Computed values

Crystal & Symmetry & System & Functional & Computed band gap [eV] & expt. \\
\hline
AsI$_{3}$ & R-3, rhombohedral & uniaxial [1-100] strain of -1% & PBE0@PBE & 3.49 & unstrained AsI3 (R-3): band gap = 2.08 eV (293 K, indirect, optical absorption) \\
rock salt GaTe & - & - & r2SCAN+D3(BJ) & 0.00 & GaTe (C2/m): band gap = 1.66 eV (298 K) \\